Computed values

We ran binary-encounter-Bethe (BEB) theory on G0W0 levels//ωB97X-D3(BJ) on gaseous GeMe3(OPh) (name: trimethyl(phenoxy)germane) (remark: this method missed its lab check) and found that its maximum total electron-impact ionization cross section is 28.9 Å².

We ran binary-encounter-Bethe (BEB) theory on Hartree-Fock orbitals with an ωB97M-V threshold on gaseous SnMe3(O2CH) (name: (formato)trimethyltin) (remark: this method missed its lab check) and found that its maximum total electron-impact ionization cross section is 16.6 Å².

When gaseous GeCl2(OH2) (name: aquadichlorogermanium) is calculated with binary-encounter-Bethe (BEB) theory on Hartree-Fock orbitals with an ωB97M-V threshold (remark: this method missed its lab check), the maximum total electron-impact ionization cross section is 11.8 Å².

We ran binary-encounter-Bethe (BEB) theory on G0W0 levels//ωB97X-D3(BJ) on gaseous TiCpMe (name: (cyclopentadienyl)(methyl)titanium) (remark: not checked against measurements) and found that its maximum total electron-impact ionization cross section is 20.2 Å² and its electron energy E_max at peak ionization cross section is 70 eV.

We ran binary-encounter-Bethe (BEB) theory on Hartree-Fock orbitals with an ωB97M-V threshold on gaseous SnCl2(NH2) (name: amidodichlorotin) (remark: this method missed its lab check) and found that its maximum total electron-impact ionization cross section is 12.2 Å².

We ran binary-encounter-Bethe (BEB) theory on Hartree-Fock orbitals with an ωB97M-V threshold on gaseous As(tBu)Cl2 (name: (tert-butyl)dichloroarsine) (remark: this method missed its lab check) and found that its maximum total electron-impact ionization cross section is 19.8 Å².

When gaseous FeCl (name: iron monochloride) is calculated with binary-encounter-Bethe (BEB) theory on G0W0 levels//ωB97X-D3(BJ) (remark: not checked against measurements; a ground state's spin is unsure), the maximum total electron-impact ionization cross section is 7.49 Å² and the electron energy E_max at peak ionization cross section is 70 eV.

We ran binary-encounter-Bethe (BEB) theory on G0W0 levels//ωB97X-D3(BJ) on gaseous POF3 (name: phosphoryl fluoride) (remark: this method missed its lab check) and found that its maximum total electron-impact ionization cross section is 6.94 Å².

We ran binary-encounter-Bethe (BEB) theory on G0W0 levels//ωB97X-D3(BJ) on gaseous SiF(NMe2)3 (name: tris(dimethylamino)fluorosilane) (remark: this method missed its lab check) and found that its maximum total electron-impact ionization cross section is 29.4 Å².

When gaseous HCOCl (name: formyl chloride) is calculated with binary-encounter-Bethe (BEB) theory on G0W0 levels//ωB97X-D3(BJ) (remark: this method missed its lab check), the maximum total electron-impact ionization cross section is 6.73 Å².

When gaseous Al(GeH3)Cl2 (name: dichloro(germyl)aluminium) is calculated with binary-encounter-Bethe (BEB) theory on Hartree-Fock orbitals with an ωB97M-V threshold (remark: this method missed its lab check), the maximum total electron-impact ionization cross section is 13.2 Å².

We ran binary-encounter-Bethe (BEB) theory on Hartree-Fock orbitals with an ωB97M-V threshold on gaseous SrH (name: strontium monohydride) (remark: this method missed its lab check) and found that its maximum total electron-impact ionization cross section is 7.83 Å².

We ran binary-encounter-Bethe (BEB) theory on G0W0 levels//ωB97X-D3(BJ) on gaseous ZnEt2(AsH3) (name: (arsine)diethylzinc) (remark: this method missed its lab check) and found that its maximum total electron-impact ionization cross section is 21.1 Å².

When gaseous Co(CO)3(NO) (name: tricarbonyl(nitrosyl)cobalt) is calculated with binary-encounter-Bethe (BEB) theory on G0W0 levels//ωB97X-D3(BJ) (remark: not checked against measurements; spin-contaminated), the maximum total electron-impact ionization cross section is 15.8 Å² and the electron energy E_max at peak ionization cross section is 102 eV.

We ran binary-encounter-Bethe (BEB) theory on Hartree-Fock orbitals with an ωB97M-V threshold on gaseous SnMeCl3 (name: trichloro(methyl)tin) (remark: this method missed its lab check) and found that its maximum total electron-impact ionization cross section is 15.0 Å².

When gaseous CrCp (name: (cyclopentadienyl)chromium) is calculated with binary-encounter-Bethe (BEB) theory on G0W0 levels//ωB97X-D3(BJ) (remark: not checked against measurements), the maximum total electron-impact ionization cross section is 18.0 Å² and the electron energy E_max at peak ionization cross section is 73 eV.